Within optB88-vdW//r2SCAN+rVV10, the reaction [C5H7O2]* + Hf(NMe2)4 → NMe2* + [C5H7O2]Hf(NMe2)3* (Hf(NMe2)4 = tetrakis(dimethylamido)hafnium) at a full inhibitor layer of acetylacetone (enol) (bound by Hacac + OH* → C5H7O2* + H2O; 3.6 per nm²) on amorphous Al₂O₃ with 7.2 OH/nm² (surface cell area 1.11 nm²) (remark: not checked against measurements; a higher saddle may lie on the way; from a constrained structure, not a true saddle; one patch of a glass that a learned potential made; the slab has a lower form) is found to have an E_TS − E(separated reactants) of 0.55 eV and a barrier height measured from the adsorbed state of 1.48 eV.
Within optB88-vdW//r2SCAN+rVV10, the reaction [C7H17NO2Si]H* + HfCl4 → [C7H17NO2Si]HfCl3* + HCl at a full inhibitor layer of (3-aminopropyl)triethoxysilane (bound by APTES + H* → SiC7H18NO2* + C2H6O; 1.4 per nm²) on amorphous SiO₂ with 4.1 OH/nm² (surface cell area 1.45 nm²) (remark: not checked against measurements; from a constrained structure, not a true saddle; one patch of a glass that a learned potential made; the products lie above the transition state; the slab has a lower form) is found to have an E_TS − E(separated reactants) of 0.24 eV.